DFT results

formula & symmetry & case & functional & remark & result \\
\hline
m-ZrO2 & - & defect pair of a H interstitial and a H interstitial, charge +1, spin 1/2, about C1 symmetry, nucleus: Zr with 7 O at 2.07 to 2.27 Å, 3.25 Å from the atom with the most spin & HSE06 hybrid DFT & hardly checked against measurements for such a metal; this charge is never the stable one; much of the isotropic part may be the PAW potential's error; the isotropic part is numerically unsure by about 3 MHz; the orbital term is left out, and may be large; the isotropic part lacks core polarization & smallest-magnitude principal value of the ⁹¹Zr hyperfine tensor 15.3 MHz; intermediate-magnitude principal value of the ⁹¹Zr hyperfine tensor 30.2 MHz; largest-magnitude principal value of the ⁹¹Zr hyperfine tensor 34.5 MHz \\
diamond cubic Si & - & Re interstitial, charge -1, spin 1, about Td symmetry, nucleus: Si with 4 Si at 2.31 to 2.35 Å, 4.76 Å from the atom with the most spin, mean of 4 alike & r2SCAN on HSE06 geometries & sensitive to the k-mesh & N↑ − N↓ in the atom's Voronoi cell 0.011 electrons \\
amorphous mixed oxide of indium, gallium and zinc in the atomic proportions 1:3:2 & - & O atom (bonded to 1 Ga and 2 Zn; 3.36 Å from the defect) at interstitial H (charge -1; as a hydroxyl; nearest metals Zn at 2.4 Å, Zn at 2.5 Å, Ga at 2.5 Å, Zn at 2.8 Å and In at 3.1 Å) & HSE06 on r2SCAN geometries & such values missed their lab check; a learned potential made the glass; metals trap two of the electrons, and in HSE06 such forms are almost never as stable as charge +1; includes a lasting rearrangement of the glass & ¹⁷O QCC (C_Q) 3.49 MHz \\
As2Se3 & C2/m & interstitial N, with the pure elements as reservoirs & rev-vdW-DF2 with HSE06 band edges & a lower state may be missing; not checked against measurements & defect formation energy at mid-gap 2.10 eV; q minimizing the formation energy E_f(q) at E_F = E_g/2 above the VBM -1 e \\
pseudomorphic Re on Au(100) & - & 1 monolayer & r2SCAN+rVV10 & - & vacuum level relative to the Fermi level 5.34 eV; minimum first-layer–substrate Au distance 2.76 Å; Bader charge per atom in the first layer 0.29 e; unsigned Hirshfeld spin moment per atom in the outermost layer 0.90 Bohr magnetons; first moment of the top layer's d-projected DOS relative to E_F -0.84 eV \\
the reaction CH2CO* → CH2C* + O* on Mo(321) & - & - & r2SCAN+rVV10//rev-vdW-DF2 & the same calculation in rev-vdW-DF2 missed its lab check & transition-state energy relative to the adsorbed reactant 0.38 eV; transition-state energy relative to the gas-phase reactant -2.93 eV \\
amorphous SiO2 with 4.1 OH per nm² & - & tricarbonyl(2,3-dimethylbutadiene)ruthenium adsorbed on a full inhibitor layer of (dimethylamino)trimethylsilane (bound by SiMe3(NMe2) + H* → SiC3H9* + C2H7N; 2.8 per nm²), less one molecule per cell,, 1.45 nm² cell & rev-vdW-DF2//r2SCAN+rVV10 & not checked against measurements; one patch of a glass that a learned potential made; the slab has a lower form & adsorption energy of the intact molecule, negative when bound -0.57 eV \\
bare (0001) face of ruthenium & - & tetrakis(dimethylamido)hafnium adsorbed on a full inhibitor layer of trimethoxy(propyl)silane (bound by Si(nPr)(OMe)3 → SiC6H15O3* + ½ H2; 1.9 per nm²), 1.57 nm² supercell, gas pressure 10 Pa & transition-state theory on r2SCAN+rVV10 & not checked against measurements; with estimated vibrations & log10 of the equilibrium site occupancy (fraction of sites) by the intact molecule at 250 °C, neglecting reactions -8.5 \\
H_i near the SiO2/Si0.75Ge0.25(001) interface, Si0.75Ge0.25 coherently strained to Si & - & 6.8 Å inside Si0.75Ge0.25 from interface 2, neighbours 1 Ge + 1 Si (charge +1) and 1 Si (charge -1) & r2SCAN meta-GGA & one site in one model; a metastable level in HSE06; its depth differs with its charge; the same calculation in HSE06 missed its lab check & 0/-1 trap level above the Si0.75Ge0.25 valence band edge 0.07 eV \\
gas-phase dissociative electron attachment e⁻ + SiCl2(NMe2)2 → SiCl2(NMe2)⁻ + NMe2 & - & - & r2SCAN-D4//ωB97X-D3(BJ) & not checked against measurements & minimum energy thermochemically required for the reaction at 0 K 1.73 eV \\
diamond-cubic Ge & - & As substitutional, charge-state-specific ground-state geometry & HSE06 hybrid DFT & - & relaxation volume ΔV_rel of the +1 charge state, Fermi energy at the valence band edge 2.2 Å^3; V_rel (q = +1, E_F = CBM) 10.3 Å^3; change in formation energy per unit tensile biaxial strain in the (001) plane for charge state +1 with the Fermi level at the valence band maximum -13 meV/%; linear coefficient of E_f(ε) for uniaxial stress in the [110] direction, ε > 0 in tension, charge state +1, ε_F at the VBM -6 meV/% \\
elementary step cyclo[CH(O)CH2CHCHCHCHCH2CH]* + O* -> cyclo[C(O)CH2CHCHCHCHCH2CH]* + OH* on the Cu(111) surface & - & - & RPBE//rev-vdW-DF2 & - & E_a relative to separately adsorbed reactants 0.78 eV \\
amorphous mixed oxide of indium, gallium and zinc in the atomic proportions 3:1:1 & - & O atom (neighbours In at 2.12 Å (which has 6 O), In at 2.14 Å (6 O), In at 2.18 Å (5 O), In at 2.28 Å (4 O); 3.66 Å from the defect) at an O vacancy (charge 0; the missing O was bonded to 3 In; nearest metals In at 1.7 Å, In at 2.0 Å, In at 2.6 Å, Zn at 3.3 Å and In at 3.6 Å), convolved with a 1 eV broadening function, energies calibrated on the observed peak of ZnO & LAK with a full core hole on r2SCAN geometries & such values missed their lab check; a learned potential made the glass & E_onset (O K-edge, σ = 0.25 Mb) 531.53 eV; centre of gravity of the oxygen K-edge X-ray absorption spectrum over 528–548 eV 538.47 eV; energy of the 1st of 3 peaks in the oxygen K-edge X-ray absorption spectrum 533.1 eV; energy of the 2nd of 3 peaks in the O K-edge XANES 539.7 eV; O K-edge XANES peak position (peak 3 of 3) 545.4 eV \\
inward diffusion of O at the Al/Sc-terminated Al3Sc(111) surface & - & the most weakly bound atom of an adsorbed layer of 4.6 O atoms/nm² (4 per cell), with the others left on the surface, from its most stable site up to 2.15 Å deep to that 2.15 to 4.3 Å deep & RPBE on rescaled rev-vdW-DF2 geometries & not checked against measurements; a lower route may have been missed & overall energy barrier without zero-point correction 1.11 eV \\
[TiF4(H2O)2]⁻ anion in water & - & geometry: octahedral, multiplicity: 2 & B3LYP-D4/C-PCM with no outer waters & - & highest ν_harm 3834 cm^-1 \\
vacuum-separated HfO2 (110) slab containing 8 cation planes and constructed from the non-centrosymmetric orthorhombic structure (space group Pca2_1) & - & pristine surfaces, 1×2 in-plane supercell, bulk polarization along c & r2SCAN on r2SCAN+rVV10 geometries & not checked against measurements & surface energy σ (mean of both faces) 1.82 J m-2; relative energy with the bulk monoclinic (P21/c) phase set to zero 580.3 meV per cation; bulk energy of the parent phase with respect to monoclinic P21/c bulk 61.7 meV per cation; unsigned vacuum potential jump ΔV_vac between opposite faces 0.00 eV \\
isolated system of one neutral neon atom and one neutral ruthenium atom & - & in the lowest electronic state located & scalar-relativistic r2SCAN & - & HOMO level at 3 Å separation -4.25 eV \\
hydrogenated amorphous silicon carbide (SiC:H) with 42% H (modelled as Si40C44H60) & - & reaction Si-H + HF → Si-F + H2 of one molecule with one Si-H bond, lowest found in a search over such bonds & rev-vdW-DF2 on r2SCAN+rVV10 geometries & barely checked against measurements; the glass is a bond-switching model; probably about 0.2 eV too low, to judge by coupled cluster on molecules & saddle-point energy (isolated molecule + pristine glass taken as zero) 0.77 eV \\
amorphous Ga-Zn oxide (Ga:Zn = 1:1) & - & O atom (bonded to 1 Ga and 2 Zn; 3.11 Å from the defect) at an O vacancy holding one H (charge -1; as H on metal; the missing O was bonded to 2 Ga and 2 Zn; nearest metals Ga at 1.3 Å, Zn at 1.8 Å, Zn at 2.1 Å, Zn at 3.2 Å and Zn at 3.4 Å) & HSE06 on r2SCAN geometries & such values missed their lab check; a learned potential made the glass; metals trap two of the electrons, and in HSE06 such forms are almost never as stable as charge +1 & ¹⁷O QCC (C_Q) 4.81 MHz \\
uncovered W(100) substrate & - & one impact of a neutral 15 eV He atom, incident along the normal, on a line that passes 1.87 Å from W at the top and 0.60 Å from W 1.5 Å below the top, slab at 0 K & r2SCAN molecular dynamics & the error in the total energy is over a tenth of the energy lost; one trajectory, not a mean & final kinetic energy E_k of the atoms left behind after a 107 fs simulation 0.56 eV; change in potential energy ΔU at the end of the trajectory, t = 107 fs 0.43 eV; heat carried away to the surrounding material via damping during the entire 107 fs simulation 0.02 eV \\
In-doped, O-deficient anatase TiO2 (2 In_Ti + 1 V_O in 16 f.u.) & - & lowest-energy config. found, stress = 0, SG Pm, ideal anatase axes a ≤ b & DFT (PBEsol) & not checked against measurements & length of lattice vector a 3.772 Å; b-axis lattice constant 3.784 Å; c 9.880 Å; volume per formula unit 35.25 Å^3; max(abs(α − 90°), abs(β − 90°), abs(γ − 90°)) 0.1 degrees \\
O interstitial in 2:1:2 (In:Ga:Zn) amorphous In-Ga-Zn oxide & - & charge state -1, O–Zn bond length 1.96 Å, O–In bond lengths 2.13 and 2.18 Å & r2SCAN meta-GGA & a learned potential made the glass & AIM charge q(O) of that atom -1.04 e \\
aqueous conversion of [Mn(C6H4N3)(H2O)5]⁺ (octahedral, sextet, ligand bound by 1 ring N) to [Mn(C6H4N3)(H2O)4]⁺ (trigonal bipyramidal, sextet, ligand bound by 1 ring N) & - & balanced by liquid water; ligand, in any protonation state: benzotriazole & LC-ωPBE-D3(BJ)/SMD//B3LYP-D4 with no outer waters & not checked against measurements; a structure keeps a stray imaginary mode & standard free energy change ΔG° at 25 °C 6.4 kJ/mol \\
Si(OSiH3)2F–OSiH3 + H2O (aqueous Si–O cleavage, SiO2 cluster model) & - & +3 explicit H2O, pure H2O, associative & ωB97M-V/C-PCM//B3LYP-D4 & this method missed its lab check; in ωB97M-V/SMD it lies below a neighboring minimum, so is no barrier from that side & ΔG(TS3, H transfer) vs. separated reactants at 25 °C 60.2 kJ/mol \\